Computed values

Q: What does transition-state theory on ωB97M-V//r²SCAN+rVV10 give for the reaction O-H* + Mo(MeCp)(CO)2(NO) → O-Mo(CO)2(NO)* + MeCpH (Mo(MeCp)(CO)2(NO) = dicarbonyl(methylcyclopentadienyl)(nitrosyl)molybdenum) at a full inhibitor layer of bis(dimethylamino)dimethylsilane (bound by SiMe2(NMe2)2 + H* → SiC4H12N* + C2H7N; 2.1 per nm²) on amorphous SiO₂ with 4.1 OH/nm² (cell footprint 1.45 nm², gas pressure set to 10 Pa) (remark: not checked against measurements; from a constrained structure, not a true saddle; one patch of a glass that a learned potential made; the slab has a lower form; with estimated vibrations)?
A: The log10 of the site-normalized net reaction rate in s⁻¹ at 150 °C, with competing channels neglected is -13.2, the log10 of the site-normalized net reaction rate in s⁻¹ at 250 °C, with competing channels neglected is -10.9 and the log10 of the site-normalized net reaction rate in s⁻¹ at 350 °C, with competing channels neglected is -9.3.

Task: estimate the r²SCAN+rVV10 result for Mo(CO)6 adsorbed on a full inhibitor layer of diethyl sulfide (bound by Et2S → C2H5S* + C2H5*; 2.2 per nm²) on bare (100) face of TiN (supercell area of 1.78 nm²).
Answer: d(O_ads–Ti_surf), shortest 2.25 Å, height of the precursor's Mo relative to the undisturbed layer's topmost non-H atom 1.1 Å and adsorbate net charge from Bader analysis -0.10 e

Q: What does transition-state theory on rev-vdW-DF2//r²SCAN+rVV10 give for the reaction [C2H3O2]* + MoCl5 → Cl* + [C2H3O2]MoCl4* at a full inhibitor layer of acetic acid (bound by AcOH + OH* → C2H3O2* + H2O; 3.9 per nm²) on amorphous Ta₂O₅ with 4.7 OH/nm² (cell footprint 1.27 nm², gas pressure set to 10 Pa) (remark: not checked against measurements; from a constrained structure, not a true saddle; in the adsorbed product the ligand only bridges to the surface; one patch of a glass that a learned potential made; other bonds change too; the product can fall back, so it assumes a further step that takes 1 s; the slab has a lower form; with estimated vibrations)?
A: The log10 of the site-normalized net reaction rate in s⁻¹ at 250 °C, with competing channels neglected is -1.7.

Task: estimate the optB88-vdW//r²SCAN+rVV10 result for the reaction MoOF4 → MoF4* + O* on bare cubic TaN(100), distorted (1.54 nm² cell) (remark: not checked against measurements; a structure isn't fully relaxed; its electronic state is in doubt; other bonds change too; the ideal slab's distortion is peculiar to this cell).
Answer: ΔEr for forming the adsorbed products from the non-interacting reactants -6.46 eV

Q: What does transition-state theory on optB88-vdW//r²SCAN+rVV10 give for the reaction N-H* + MoCp2H2 → N-MoH(C5H5)2* + H2 (MoCp2H2 = bis(cyclopentadienyl)dihydridomolybdenum) at a full inhibitor layer of acetic acid (bound by AcOH + NH2* → C2H3O2* + NH3; 4.3 per nm²), less one molecule per cell, on a-Si₃N₄ with 4.3 NH₂/nm² and 4.3 NH/nm² (cell footprint 1.16 nm², gas pressure set to 10 Pa) (remark: not checked against measurements; a structure isn't fully relaxed; from a constrained structure, not a true saddle; its edge-sharing tetrahedra may be unusually reactive; one patch of a glass that a learned potential made; the slab has a lower form; with estimated vibrations)?
A: The log10 of the site-normalized net reaction rate in s⁻¹ at 150 °C, with competing channels neglected is -27.8, the log10 of the site-normalized net reaction rate in s⁻¹ at 250 °C, with competing channels neglected is -22.8 and the log10 of the site-normalized net reaction rate in s⁻¹ at 350 °C, with competing channels neglected is -19.4.

Q: What does transition-state theory on rev-vdW-DF2//r²SCAN+rVV10 give for the reaction O-H* + MoCl5 → O-MoCl4* + HCl at a full inhibitor layer of FC6H4NH2 (bound by FC6H4NH2 + OH* → C6H5NF* + H2O; 3.6 per nm²), less one molecule per cell, on amorphous Al₂O₃ with 7.2 OH/nm² (cell footprint 1.11 nm², gas pressure set to 10 Pa) (remark: not checked against measurements; one patch of a glass that a learned potential made; other bonds change too; the slab has a lower form; with estimated vibrations)?
A: The log10 of the reverse rate constant in s⁻¹ at 400 °C is 11.8.

Q: What does transition-state theory on r²SCAN+rVV10 give for the reaction Ge-H* + MoO2Cl2 → Ge-Cl* + MoHO2Cl on (2×1)-reconstructed Si₀.₅Ge₀.₅(100) with each dimer atom capped by one H (cell footprint 1.22 nm², gas pressure set to 10 Pa) (remark: this method missed its lab check on sticking probabilities; one random arrangement of the alloy)?
A: The Arrhenius activation energy for reaction from the adsorbed state (250 °C) is 0.90 eV, the log10 of the first-order pre-exponential factor for reaction of the adsorbed species in s⁻¹ at 250 °C is 12.3, the log10 k_fwd (k_fwd in s⁻¹, adsorbed reactant) at 250 °C is 3.6, the log10 of the reverse rate constant in s⁻¹ at 250 °C is 10.1 and the log10 of the reaction probability per surface collision at 250 °C is -9.6.

Task: estimate the transition-state theory on optB88-vdW//r²SCAN+rVV10 result for the reaction O-H* + GeCl4 → O-GeCl3* + HCl on amorphous HfO₂ with 6.7 OH/nm² (cell footprint 1.19 nm², gas pressure set to 10 Pa) (remark: not checked against measurements; one patch of a glass that a learned potential made).
Answer: Arrhenius activation energy for desorption of the gaseous product at 250 °C 0.30 eV and log10 of the desorption rate constant of the gaseous product in s⁻¹ at 250 °C 11.7

Q: What does optB88-vdW//r²SCAN+rVV10 give for the reaction C8H18O3P* → C8H18O2P* + O* at a full inhibitor layer of octylphosphonic acid (bound by OctPO3H2 → PC8H18O3* + ½ H2; 5.4 per nm²) on bare W(110) (1.48 nm² cell) (remark: r2SCAN+rVV10 missed its lab check on layers' densities and losses; an unconfirmed saddle; the saddle covers only part of the step)?
A: The ΔE‡ is 0.98 eV.

Task: estimate the transition-state theory on r²SCAN+rVV10 result for HfCl4 adsorbed on bare (110) face of RuO₂ (cell footprint 1.18 nm², gas pressure set to 10 Pa) (remark: r2SCAN+rVV10's magnetism here may be an artefact).
Answer: log10 θeq of the intact molecule at 250 °C, neglecting reactions 0.0

Q: What does HSE06-D3(BJ)//r²SCAN+rVV10 give for the reaction RuH(PhEt)* + H2 → RuH(H2)* + PhEt on Si(100)-(2×1), with one H on each dimer atom, carrying the product of Ru(PhEt)(Et-chd) → Ru(PhEt)* + Et-chd (supercell area of 1.18 nm²) (remark: not checked against measurements; a lower path may exist; the precursor's own reaction is doubtful; the products lie above the transition state)?
A: The activation barrier from the adsorbed state is 1.25 eV and the transition-state level, with the zero of energy at the separated reactants is 1.13 eV.

Task: estimate the rev-vdW-DF2//r²SCAN+rVV10 result for the reaction Mo(PhEt)2 → C16H19Mo* + H* (by C-H scission; Mo(PhEt)2 = bis(ethylbenzene)molybdenum) on a-MoO₃ surface (4.1 OH nm⁻²) representing the native oxide of molybdenum (supercell area of 1.46 nm²) (remark: r2SCAN+rVV10 missed its lab check on barriers; a higher saddle may lie on the way; a lower path may exist; one patch of a glass that a learned potential made).
Answer: activation barrier from the adsorbed state 2.44 eV and transition-state level, with the zero of energy at the separated reactants 0.17 eV

Q: What does r²SCAN+rVV10 give for the reaction Hf(MeCp)2Me2 → C14H19Hf* + H* (by C-H scission; Hf(MeCp)2Me2 = dimethylbis(methylcyclopentadienyl)hafnium) on clean ruthenium (0001) surface (supercell area of 1.57 nm²) (remark: not checked against measurements)?
A: The energy of the adsorbed products relative to the separated reactants, with surface annealing is -3.35 eV.

Q: What does transition-state theory on rev-vdW-DF2//r²SCAN+rVV10 give for H2 adsorbed on O-MoO₂Br*-bearing amorphous WO₃ surface (4.1 OH per nm², representing native WOx) formed by O-H* + MoO₂Br₂ → O-MoO₂Br* + HBr (supercell area of 1.46 nm²) (remark: not checked against measurements; one patch of a glass that a learned potential made)?
A: The Arrhenius activation energy of molecular desorption at 250 °C is 0.02 eV, the log10 of the molecular desorption rate constant in s⁻¹ at 150 °C is 12.3, the log10 of the molecular desorption rate constant in s⁻¹ at 250 °C is 12.4, the log10 of the molecular desorption rate constant in s⁻¹ at 350 °C is 12.4 and the log10 of the molecular desorption rate constant in s⁻¹ at 450 °C is 12.4.

Task: estimate the transition-state theory on optB88-vdW//r²SCAN+rVV10 result for the reaction MoCl5 → MoCl4* + Cl* on pristine Si–Co–Si trilayer-terminated CoSi₂(111) (cell footprint 1.10 nm², gas pressure set to 10 Pa) (remark: r2SCAN+rVV10 missed its lab check on sticking probabilities; a lower, reacted state exists).
Answer: Arrhenius activation energy for reaction from the adsorbed state (250 °C) 0.05 eV, log10 k_fwd (k_fwd in s⁻¹, adsorbed reactant) at 250 °C 12.0, log10 of the reverse rate constant in s⁻¹ at 250 °C 9.9 and log10 of the forward turnover frequency in s⁻¹ at 250 °C, neglecting the reverse reaction 4.1

Task: estimate the optB88-vdW//r²SCAN+rVV10 result for the reaction CoCp(CO)2 → Co(CO)2* + C5H5* (CoCp(CO)2 = dicarbonyl(cyclopentadienyl)cobalt) on clean copper (111) surface (supercell area of 0.88 nm²) (remark: r2SCAN+rVV10 missed its lab check on barriers; a lower path may exist; a structure isn't fully relaxed; its electronic state is in doubt; the path was followed in a higher electronic state; the saddle may be that of another motion).
Answer: activation barrier from the adsorbed state 0.56 eV and transition-state level, with the zero of energy at the separated reactants -0.39 eV